DFT results

[MACE-MPA-0 (machine-learned potential)] orthorhombic Ba2PdO3 (barium palladium oxide) [Immm, No. 71], neutral O-site vacancy (V(O)) (next to 2 Pd), 30-atom cell, chemical potentials of the pure elements: E_f = 2.7 eV
[r2SCAN meta-GGA] tetragonal Cu2As (copper arsenide) [P4/nmm, No. 129], (100) face, thickness t = 3.8 Å: surface energy σ = 0.8 J/m^2